Simulation summary

Crystal & Space group & Case & Method & WF [eV] \\
\hline
NbWMo$_2$ (100) surface & #71 & 11.1 Å thick film & r²SCAN & 4.0 \\